rVV10 predicts that alpha-SnSe in Pnma has an E_form of -0.47 eV atom⁻¹. In experiments on SnSe (Pnma), the formation enthalpy is -21.7 kcal/mol (298 K, hot-zone calorimetry).
DFT (PBE) gives Li2In2Sn2Sb3As in #42 an E_form of -0.13 eV atom⁻¹.
DFT (PBEsol) gives PtCu in #221 (pressure: 12 GPa) an average volume per atom of 12.6 Å3/atom.
PET-OMat-S (machine-learned potential) gives Cr2Cl3I3 in #38 (remark: doubtful: it includes the strain energy of another functional's geometry) an E_form of -0.90 eV atom⁻¹.